DFT results

Mo in No. 229, B-F pair, with B interstitial and F substituting off-center for Mo,, supercell, N_sites = 108; RPBE on rescaled r2SCAN geometries (remark: not checked against measurements; may include binding to the vacancy beside F; the interaction reaches far, so further shells and periodic images may matter); E_bind for the most energetically favourable geometry found (positive if bound) 1.709 eV
Ru in No. 194, pair of substitutional titanium (replacing ruthenium) and interstitial hydrogen atoms, 96-site cell, d_pair = 3.29 Å, 3 host neighbors in common, CN(H–Ru) = 6; PBEsol on rescaled r2SCAN geometries (remark: not checked against measurements); binding energy Eb (positive values indicate an attractive interaction) 0.053 eV